Simulation summary

added potassium atom in amorphous silicon oxycarbide with 9% C and no H, q = +1 e, averaged over the simulation cells
functional: r2SCAN
remark: the glass is a bond-switching model
Bader charge on the potassium (K) atom before migration: 0.93 e
initial-state total magnetic moment for migration: 0 μ_B
nearest-neighbor distance of K in the initial state of migration: 2.78 angstrom
E_strain of the glass (initial state of migration): 0.22 eV

potassium interstitial in amorphous SiBCN with 8% hydrogen, total cell charge +1, mean over cells of the lowest-energy site
functional: r2SCAN
remark: the glass is a bond-switching model; the guest binds to a flaw of the glass in some cells
q_Bader(K): 0.89 e
total magnetisation: 0 μ_B

potassium interstitial in amorphous Si4O5N2, q = +1 e, averaged over the simulation cells
functional: r2SCAN
remark: a learned potential made the glass
Bader net charge qB of K at the top of the migration barrier: 0.84 e
total spin moment at the transition state (TS) of the hop: 0 μ_B
nearest-neighbor distance of K at the transition state of migration: 2.35 angstrom
glass strain energy at the top of the migration barrier: 0.71 eV

potassium interstitial in amorphous SrTiO3, q = +1 e, averaged over the simulation cells
functional: r2SCAN
remark: a learned potential made the glass
Bader charge on the potassium (K) atom before migration: 0.82 e
initial-state total magnetic moment for migration: 0 μ_B
nearest-neighbor distance of K in the initial state of migration: 2.55 angstrom
E_strain of the glass (initial state of migration): 0.74 eV

potassium interstitial in amorphous Ta2N, optimized from starting points in the largest free-volume pockets, avg. over sites
functional: r2SCAN
remark: a learned potential made the glass
net Bader charge on K in the relaxed resting position: 0.57 e
volume enclosed by the zero-flux surfaces around K at its equilibrium site: 13.9 Å^3
local magnetic moment of K in the relaxed position: 0.0 μ_B
shortest interatomic distance from K after relaxation: 2.48 angstrom

one K atom on free-standing graphene with a six-atom hole (one ring) whose 6 rim atoms are replaced by N, where it lands
functional: r2SCAN+rVV10
q_Bader(K): 0.88 e
μ_K (Hirshfeld): 0.00 μ_B
total magnetisation: 0 μ_B
r_min(K–N): 2.84 angstrom

an extra K atom in amorphous AlN, charge +1, mean over cells' lowest sites
functional: r2SCAN
remark: a learned potential made the glass
q_Bader(K): 0.73 e
total magnetisation: 0 μ_B

one K atom on free-standing pristine monolayer 1T-PtSe2, where it lands
functional: r2SCAN+rVV10
q_Bader(K): 0.87 e
r_min(K–Se): 3.24 angstrom

single K atom on suspended single-layer 1T-HfSe2 with one V_Se in the top face, relaxed adsorption geometry, approach from above
functional: r2SCAN+rVV10
q_Bader(K): 0.87 e
μ_K (Hirshfeld): 0.09 μ_B
total magnetisation: 1 μ_B
r_min(K–Hf): 4.04 angstrom

one K atom on a free-standing 1H-MoSe2 monolayer with a top-bottom Se vacancy pair at the closest possible separation, where the adatom comes to rest
functional: r2SCAN+rVV10
q_Bader(K): 0.87 e
μ_K (Hirshfeld): 0.00 μ_B
total magnetisation: 1 μ_B
r_min(K–Se): 3.57 angstrom
r_min(K–Mo): 3.72 angstrom

one K atom on suspended single-layer h-BN with a 21.8° tilt GB made of 5-7 rings, N-N bonded, adatom site after deposition from below
functional: r2SCAN+rVV10
q_Bader(K): 0.17 e
μ_K (Hirshfeld): 0.76 μ_B
total magnetisation: 1 μ_B
r_min(K–N): 3.08 angstrom

single K atom on suspended single-layer 1T-HfS2 with one V_S in the top face, adatom site after deposition from below
functional: r2SCAN+rVV10
q_Bader(K): 0.90 e
μ_K (Hirshfeld): 0.00 μ_B
total magnetisation: 1 μ_B
r_min(K–S): 3.09 angstrom